Simulation summary

wurtzite-phase Al$_{0.67}$Sc$_{0.33}$N(0001) layer between two platinum (111) contacts held at the same potential, 8 cation planes thick, ordered alloy with zigzag chains of the rarer cation, fcc Pt strained to fit the film, single domain, with 1/3 F added for each outermost cation at its top interface, polarized toward the top interface by spin-polarized r2SCAN+rVV10 on geometries relaxed without spin (remark: not checked against measurements; includes any change in the interface's reconstruction) → energy change from the stoichiometric interface (relative to F2 at 0 K, uncorrected) -2.74 eV per F added